First-principles data

* Ta2RuAl3 in P63/mmc, neutral Ta-on-Ru antisite, 36-atom cell, from the pure elements: r²SCAN energy of formation 2.11 eV